{"compound": "zincite (ZnO)", "system": "Mg dopant on a Zn site next to the Zn vacancy (Mg_{Zn}–V_{Zn}), charge +1, spin 3/2, about Cs symmetry, nucleus: Zn with 4 O at 1.94 to 2.01 Å, 3.97 Å from the atom with the most spin, mean of 2 alike", "method": "DD-PBE0 on HSE06 geometries", "remark": "the isotropic part lacks core polarization", "isotropic hyperfine coupling constant of ⁶⁷Zn [MHz]": -6.16, "⁶⁷Zn dipolar hyperfine coupling T (A∥ = a_iso + 2T) [MHz]": -0.61}